According to r2SCAN + transition-state theory with r2SCAN vibrations, atomic Ti adsorbed on the Si-terminated (011) surface of TiSi2 (Strukturbericht C54) (top atoms shifted to the lowest form found in the cut's own cell, with a the shortest axis and c the longest) (remark: this method missed its lab check on pure metals' adatoms; its lowest form is Si vacancy plus Si adatom plus Ti adatom; a lower path may exist; a lower form of the defect may exist; uses lower magnetic states in which it wasn't relaxed; this form of the face wouldn't be stable in equilibrium) has a log10 of the defect diffusivity along [-100] in cm²/s at 300 °C of -14.1.
At the RPBE + transition-state theory with r2SCAN vibrations level, the Si adatom on (103)-oriented C11b MoSi2 with a mixed Mo/Si top layer (surface reconstruction not considered) (remark: the same calculation in r2SCAN missed its lab check on pure metals' adatoms; this ideal face wouldn't be stable in equilibrium) shows a log10 of the defect diffusivity along [010] in cm²/s at 300 °C of -7.5.
At the PBEsol + transition-state theory with r2SCAN vibrations level, the Si vacancy in the terminating Si layer of C40 NbSi2(10-11) (topmost atoms moved to the most favorable positions found, as-cut periodicity retained) (remark: the same calculation in r2SCAN missed its lab check on pure metals' adatoms; a lower path may exist; this form of the face wouldn't be stable in equilibrium) shows a log10 of the defect diffusivity along [010] in cm²/s at 300 °C of -11.4, a log10 of the surface mass-transport diffusivity δD (cm³/s) at 100 °C along [010], stoichiometric crystal of -30.1, a log10 of the surface mass-transport diffusivity δD (cm³/s) at 300 °C along [010], stoichiometric crystal of -23.2 and a log10 of the surface mass-transport diffusivity δD (cm³/s) at 400 °C along [010], stoichiometric crystal of -21.2.
At the PBEsol + transition-state theory with r2SCAN vibrations level, the W adatom on (110)-oriented C11b WSi2 with a mixed Si/W top layer (surface reconstruction not considered) (remark: the same calculation in r2SCAN missed its lab check on pure metals' adatoms; its lowest form is W on Si's site plus Si adatom; this ideal face wouldn't be stable in equilibrium) shows a lg D_defect (D in cm²/s, 300 °C, ⊥ [-110]) of -21.9.
At the RPBE + transition-state theory with r2SCAN vibrations level, a Si interstitial (Si(i)) in Pd2 Si1 in P-62m (remark: the same calculation in r2SCAN missed its lab check on diffusion in compounds; the vibrations may not be converged with the k-points; a lower path may exist; the crystal distorts easily, so it may depend on the cell; may be far off, as the crystal is nearly unstable) shows a log₁₀(Dd / cm² s⁻¹) of the defect itself at 300 °C, perpendicular to the c axis of -23.4.